Formula  Symmetry  System  Theory  Work function [eV]
Rh<sub>5</sub>Zn<sub>4</sub>Si(110) surface  P4/mmm, No. 123  4.2 Å thin film  HSE06  4.81
Ta<sub>5</sub>Mo<sub>2</sub>(001) surface  I4/mmm, No. 139  11.4 Å thin film  HSEsol  4.26
Ba<sub>3</sub>Sr<sub>2</sub>In<sub>4</sub>(10-11) surface  P-3m1, No. 164  9.2 Å thin film  HSE06  2.71
Gd<sub>2</sub>Tl(11-20) surface  P6<sub>3</sub>/mmc, No. 194  5.4 Å thin film  PBEsol  3.23
CoCu2Al3  P3m1  (11-20) surface, 8.2 Å film  r2SCAN+rVV10  4.29
HfTiNi<sub>2</sub>(010) surface  P2<sub>1</sub>/m, No. 11  5.9 Å thin film  PBEsol  4.10
RhPd<sub>4</sub>(10-11) surface  R-3m, No. 166  9.4 Å thin film  HSE06  4.98
Au<sub>3</sub>Sb<sub>2</sub>(010) surface  Pbam, No. 55  12.6 Å thin film  PBEsol  4.56
BaRhCu<sub>2</sub>(11-20) surface  R-3m, No. 166  8.5 Å thin film  r2SCAN  3.21
RhAu<sub>2</sub>Zn<sub>3</sub>(110) surface  P4/mmm, No. 123  8.6 Å thin film  r2SCAN  4.82
MoSi2-type Au<sub>2</sub>Al(101) surface  -  9.3 Å thin film  vdW-DF  4.50
W<sub>5</sub>Mo<sub>4</sub>  -  (100)-oriented film, with a thickness of about 9 Å  r2SCAN  4.04